We ran DFT (r2SCAN) on the (1 0 0) surface plane of V₇Al₄₅ in C2/m (outermost layer a half-occupied layer of Al, subsurface 2 Al, 2 Al, 2 Al, 3 Al, Al, 2 V, Al, 3 Al, 2 Al, 2 Al, 2 Al, 2 Al and Al) and found that its work function φ is 4.5 eV.
When the (1 0 0) surface plane of half-Heusler GdPtSb (outermost layer Pt, subsurface GdSb) is calculated with DFT (r2SCAN), the work function φ is 3.9 eV.
We ran DFT (r2SCAN) on the (021) surface of Hf3Fe2Si3 in Cmcm (ending in HfFe over Si) and found that its work function φ is 3.9 eV.
We ran DFT (r2SCAN) on the (01-12) surface plane of Fe₃SnGe in R-3m (outermost layer FeGe, subsurface 2 Fe) and found that its work function φ is 4.6 eV.